DFT results

Formula; Symmetry; Case; measured; Functional; Remark; Result
LaRu4P12; Im-3; neutral point defect Ru_P, 34-atom cell; -; DFT (r2SCAN); -; density of states within about 0.4 eV of the Fermi level 0.264 states/eV per atom
wurtzite MgTe; P6_3mc; neutral point defect V_Mg, 36-atom cell; -; DFT (r2SCAN); -; "net spin moment of the cell 2 μB; largest spin moment on one atom 0.229 μB"
Lu2AgCuS4; Pm; -; -; DFT (PBEsol); -; volume 20 Å³ per atom
Ge5Si7; P3m1; neutral point defect V_Ge (site 1 of 5), 36-atom cell, Si-rich; -; DFT (PBE); doubtful: it includes the strain energy of another functional's geometry; defect formation energy 2.1 eV
ordered Si0.5Ge0.25Sn0.25; P-6m2; neutral point defect V_Si (next to 4 Si), 32-atom cell, from the pure elements; -; DFT (r2SCAN); doubtful: it includes the strain energy of another functional's geometry; defect formation energy 3.1 eV
Ta2O5(010) surface; Cmmm; 13.1 Å film; -; SevenNet-0 (machine-learned potential); -; surface energy 0.6 J/m²
Fe3Co2Pt; P2/m; -; -; DFT (PBEsol); -; calculated band gap 0.0 eV
ordered GeTe0.625Se0.375; -; two-dimensional structure; -; revPBE; -; hole mass (harmonic mean over directions) 0.196 m_e
CoNiGe2(010) surface; Pmc2_1; 17.9 Å film; -; DFT-LDA; doubtful: it includes the strain energy of another functional's geometry; surface energy 2.2 J/m²
β-NaS; -; neutral point defect S_i, under +1% of biaxial strain in the (0001) plane, 32-atom cell; -; HSE06@PBE; -; "calculated widest gap near the Fermi level 2.417 eV; calculated gap between filled and empty levels 2.417 eV"
Ca2PtZn; Amm2; -; -; DFT (PBE); -; volume 25 Å³ per atom
Cu2GaAlO4; P-3m1; Si substituting for Ga, 1 in 4; -; DFT (PBEsol); -; substitution energy -0.5 eV
ordered Na0.5Li0.5NbO3; R3; point defect F_O (3-fold site), 1 in 24; -; SevenNet-0 (machine-learned potential); -; substitution energy -0.8 eV
Ag2CuSb(010) surface; Pmn2_1; 10.3 Å film; -; DFT (PBEsol); -; work function 4.5 eV
MgZnO2; P3m1; neutral Zn vacancy (site 3 of 3), 48-atom cell; -; DFT (r2SCAN); -; "mean outward shift of the defect site's first shell of neighbours 0.108 Å; largest shift of a host atom 0.135 Å"
GaN(11-20) surface; R-3m; 6.3 Å film; GaN (wurtzite, P63mc): electron affinity = 4.2 eV; PBE+D3(BJ); -; electron affinity 3.5 eV
ordered Sn0.3125Ge0.6875; Pmm2; point defect As_Ge (site 3 of 7), 4.55% As; -; DFT-LDA; -; density of states within about 0.4 eV of the Fermi level 0.122 states/eV per atom
In3NAsSb(11-20) surface; P3m1; 6.3 Å film; -; DFT (PBE); -; surface energy 0.3 J/m²
KNaTe(001) surface; Pnma; 4.7 Å film; -; PBE0@PBE; -; ionization potential 4.1 eV
LiCu3In2; P-3m1; -; -; DFT (PBEsol); -; density of states within about 0.4 eV of the Fermi level 0.375 states/eV per atom
SrPtZnGa(11-20) surface; R3m; 4.4 Å film; -; DFT (PBEsol); -; "mean distance to the nearest neighbour 2.628 Å; distance between the film's outermost nuclei 2.790 Å; shortest distance between two atoms 2.472 Å"
Sc2AlN3; P-3m1; point defect C_N (next to 3 Al and 3 Sc), 1 in 12; -; DFT (PBEsol); -; substitution energy 4.2 eV
ordered Ta0.25Nb0.75O2(010) surface; Cmmm; 3.5 Å film; -; DFT (PBEsol); -; density of states within about 0.2 eV of the Fermi level 0.613 states/eV per atom
CuInO2; P6_3/mmc; point defect N_O, 6.25% N; -; hybrid DFT (HSE06); -; "calculated widest gap near the Fermi level 1.690 eV; calculated gap between filled and empty levels 0.000 eV; largest spin moment on one atom 0.279 μB"
ordered Hf0.75Zr0.25SiSe0.5S0.5; I4mm; -; -; PET-OMAD-S (machine-learned potential); -; volume 17 Å³ per atom
Mg2Zn5O7; R3m; point defect Y_Mg (site 2 of 2), 1 in 6; -; DFT (PBEsol); -; "calculated widest gap near the Fermi level 0.563 eV; calculated gap between filled and empty levels 0.000 eV"
K2TaNbO6; Fm-3m; Ti substituting for Ta, 1 in 4; -; DFT (PBE); -; "lattice constant a 8.043 Å; mean distance from the doped site to its 6 nearest neighbours 2.020 Å; change in volume per atom -0.397 %"
SnMoS4; -; point defect Ta_Mo in a sheet, 16.7% Ta; -; DFT (PBEsol); -; density of states within about 0.4 eV of the Fermi level 0.373 states/eV per atom
L1₀-ordered AgAu; -; -; -; RPBE; -; volume 19 Å³ per atom
CoPtAl2; P4/mmm; (110) surface, 8.5 Å film; -; DFT (r2SCAN); doubtful; work function 4.9 eV
AuSn2; Pbca; (100) surface, 7.1 Å film; -; DFT (PBE); -; "mean distance to the nearest neighbour 2.765 Å; distance between the film's outermost nuclei 5.261 Å; shortest distance between two atoms 2.747 Å"
MoNi; -; film with its surfaces parallel to the (110) planes, about 11 Å thick ({100} on the underlying cubic axes), with Pt for the outermost Ni; -; DFT (PBE); -; density of states within about 0.2 eV of the Fermi level 1.037 states/eV per atom